dolomite-type BaTi(BO3)2 [R-3] was studied in DFT (r2SCAN), where its strongest infrared line equals 1215 cm-1, its strongest infrared line's intensity equals 8385 km/mol, its total infrared intensity equals 14734 km/mol and its highest polar longitudinal frequency equals 1404 cm-1.
lanthanum orthoantimonate (LaSbO4) [P2_1/c] was studied in DFT (r2SCAN), where its strongest infrared line equals 428 cm-1, its strongest infrared line's intensity equals 863 km/mol, its total infrared intensity equals 4672 km/mol and its highest polar longitudinal frequency equals 718 cm-1.
Within r²SCAN+rVV10 and r²SCAN, Ag2CdI4 [I-42m] is found to have a strongest infrared line of 110 cm-1, a strongest infrared line's intensity of 89.6 km/mol, a total infrared intensity of 331 km/mol and a highest polar longitudinal frequency of 153 cm-1.
Within DFT (r2SCAN), samarium(III) phosphate (SmPO4) [P2_1/c] is found to have a strongest infrared line of 1029 cm-1, a strongest infrared line's intensity of 868 km/mol, a total infrared intensity of 4503 km/mol and a highest polar longitudinal frequency of 1182 cm-1.
Within r²SCAN and HSE06, Ba2Gd2Si4O13 [C2/c] is found to have a strongest infrared line of 995 cm-1, a strongest infrared line's intensity of 1929 km/mol, a total infrared intensity of 15320 km/mol and a highest polar longitudinal frequency of 1093 cm-1.
Hg3ZrS2Cl6 [P2_1/c] was studied in r²SCAN+rVV10 and r²SCAN, where its strongest infrared line equals 277 cm-1, its strongest infrared line's intensity equals 512 km/mol, its total infrared intensity equals 3022 km/mol and its highest polar longitudinal frequency equals 357 cm-1.
CuAu-type copper indium ditelluride was studied in r²SCAN+rVV10 and r²SCAN, where its strongest infrared line equals 162 cm-1, its strongest infrared line's intensity equals 279 km/mol, its total infrared intensity equals 402 km/mol and its highest polar longitudinal frequency equals 192 cm-1.
heterosite ferric orthophosphate was studied in r²SCAN+U and HSE06, where its strongest infrared line equals 1084 cm-1, its strongest infrared line's intensity equals 1503 km/mol, its total infrared intensity equals 5860 km/mol and its highest polar longitudinal frequency equals 1242 cm-1.
Within DFT (r2SCAN), Ag2GaBS4 [I-4] is found to have a strongest infrared line of 603 cm-1, a strongest infrared line's intensity of 1255 km/mol, a total infrared intensity of 2761 km/mol and a highest polar longitudinal frequency of 629 cm-1.
Within r²SCAN and HSE06, BiSc2IrO8 [Cmmm] is found to have a strongest infrared line of 503 cm-1, a strongest infrared line's intensity of 4658 km/mol, a total infrared intensity of 14726 km/mol and a highest polar longitudinal frequency of 768 cm-1.
Within DFT (r2SCAN), Nd5As2O10Cl [C2/m] is found to have a strongest infrared line of 615 cm-1, a strongest infrared line's intensity of 1757 km/mol, a total infrared intensity of 13929 km/mol and a highest polar longitudinal frequency of 767 cm-1.
Sr3SbAs [P2_1/c] was studied in r²SCAN+rVV10 and r²SCAN, where its strongest infrared line equals 159 cm-1, its strongest infrared line's intensity equals 245 km/mol, its total infrared intensity equals 1111 km/mol and its highest polar longitudinal frequency equals 192 cm-1.
Within DFT (r2SCAN), zinc nickel cyanide (ZnNi(CN)4) [P4_2/mcm] is found to have a strongest infrared line of 2228 cm-1, a strongest infrared line's intensity of 910 km/mol, a total infrared intensity of 2221 km/mol and a highest polar longitudinal frequency of 2247 cm-1.
CoZrSbO6 [P42nm] was studied in r²SCAN+U and HSE06, where its strongest infrared line equals 380 cm-1, its strongest infrared line's intensity equals 2699 km/mol, its total infrared intensity equals 11031 km/mol and its highest polar longitudinal frequency equals 785 cm-1.
AgCrTiS4 [Cm] was studied in r²SCAN and PBEsol+U, where its strongest infrared line equals 76 cm-1, its strongest infrared line's intensity equals 1444 km/mol, its total infrared intensity equals 5215 km/mol and its highest polar longitudinal frequency equals 385 cm-1.
CaGa2P2 [P6_3/mmc] was studied in DFT (r2SCAN), where its strongest infrared line equals 302 cm-1, its strongest infrared line's intensity equals 1646 km/mol, its total infrared intensity equals 2635 km/mol and its highest polar longitudinal frequency equals 361 cm-1.
Within DFT (r2SCAN), anhydrous magnesium sulfate (MgSO4) [Cmcm] is found to have a strongest infrared line of 1036 cm-1, a strongest infrared line's intensity of 895 km/mol, a total infrared intensity of 3711 km/mol and a highest polar longitudinal frequency of 1301 cm-1.
antimony sesquioxide (Sb2O3) [Pccn] was studied in DFT (r2SCAN), where its strongest infrared line equals 389 cm-1, its strongest infrared line's intensity equals 1496 km/mol, its total infrared intensity equals 4690 km/mol and its highest polar longitudinal frequency equals 714 cm-1.
lithium tellurate (Li2TeO4) [P4_122] was studied in DFT (r2SCAN), where its strongest infrared line equals 397 cm-1, its strongest infrared line's intensity equals 516 km/mol, its total infrared intensity equals 3746 km/mol and its highest polar longitudinal frequency equals 820 cm-1.
2H-silver gallate was studied in DFT (r2SCAN), where its strongest infrared line equals 365 cm-1, its strongest infrared line's intensity equals 1425 km/mol, its total infrared intensity equals 2289 km/mol and its highest polar longitudinal frequency equals 687 cm-1.
Ca2TiSn2O8 [C2/m] was studied in DFT (r2SCAN), where its strongest infrared line equals 242 cm-1, its strongest infrared line's intensity equals 2486 km/mol, its total infrared intensity equals 11437 km/mol and its highest polar longitudinal frequency equals 689 cm-1.
Within r²SCAN+U and HSE06, W(PO4)F [C2/c] is found to have a strongest infrared line of 1021 cm-1, a strongest infrared line's intensity of 2232 km/mol, a total infrared intensity of 7386 km/mol and a highest polar longitudinal frequency of 1206 cm-1.
Within DFT (r2SCAN), Ba2PN3 [P-1] is found to have a strongest infrared line of 906 cm-1, a strongest infrared line's intensity of 1735 km/mol, a total infrared intensity of 6828 km/mol and a highest polar longitudinal frequency of 996 cm-1.
cubic spinel CuIn5S8 was studied in DFT (r2SCAN), where its strongest infrared line equals 212 cm-1, its strongest infrared line's intensity equals 4044 km/mol, its total infrared intensity equals 5347 km/mol and its highest polar longitudinal frequency equals 327 cm-1.
Within DFT (r2SCAN), dibarium silicate (Ba2SiO4) [Pnma] is found to have a strongest infrared line of 836 cm-1, a strongest infrared line's intensity of 759 km/mol, a total infrared intensity of 4300 km/mol and a highest polar longitudinal frequency of 957 cm-1.
Within r²SCAN+rVV10 and r²SCAN, C10H8ClCuN2S [P-1] is found to have a strongest infrared line of 1479 cm-1, a strongest infrared line's intensity of 261 km/mol, a total infrared intensity of 2749 km/mol and a highest polar longitudinal frequency of 3227 cm-1.
LaAgMgTe3 [P21/m] was studied in r²SCAN+rVV10 and r²SCAN, where its strongest infrared line equals 162 cm-1, its strongest infrared line's intensity equals 466 km/mol, its total infrared intensity equals 1797 km/mol and its highest polar longitudinal frequency equals 228 cm-1.
KLi2(OH)3 [P2_1/m] was studied in r²SCAN+rVV10 and r²SCAN, where its strongest infrared line equals 3553 cm-1, its strongest infrared line's intensity equals 830 km/mol, its total infrared intensity equals 3933 km/mol and its highest polar longitudinal frequency equals 3746 cm-1.
Sr3AlHO4 [I4/mcm] was studied in DFT (r2SCAN), where its strongest infrared line equals 623 cm-1, its strongest infrared line's intensity equals 1296 km/mol, its total infrared intensity equals 7273 km/mol and its highest polar longitudinal frequency equals 1062 cm-1.
Within r²SCAN+rVV10 and r²SCAN, disodium telluride (Na2Te) [Fm-3m] is found to have a strongest infrared line of 145 cm-1, a strongest infrared line's intensity of 333 km/mol, a total infrared intensity of 333 km/mol and a highest polar longitudinal frequency of 190 cm-1.
GaSiSe3 [P-31m] was studied in r²SCAN+rVV10 and r²SCAN, where its strongest infrared line equals 424 cm-1, its strongest infrared line's intensity equals 611 km/mol, its total infrared intensity equals 1447 km/mol and its highest polar longitudinal frequency equals 441 cm-1.
Within r²SCAN+rVV10 and r²SCAN, BaAl2Se2S2 [Cccm] is found to have a strongest infrared line of 377 cm-1, a strongest infrared line's intensity of 992 km/mol, a total infrared intensity of 2364 km/mol and a highest polar longitudinal frequency of 483 cm-1.